1. Ni3Al (space group Pm-3m), randomly placed Al vacancies, 12.0 per 100 lattice sites, or 48% of the Al sites, begun with parallel moments: LDA on PBEsol geometries (remark: any ferromagnetism of this host is weak, and may not be real; the lattice partly rebuilt itself on relaxing; a cell changed shape, which a film might not allow) magnetic moment magnitude averaged over atoms 0.23 μB, maximum magnitude of the on-site magnetic moment 0.65 μB